First-principles data

Task: estimate the PBE result for HfSe2 [Pa-3] (remark: doubtful: it includes the strain energy of another functional's geometry).
Answer: energy relative to the 1T phase 311.1 meV per atom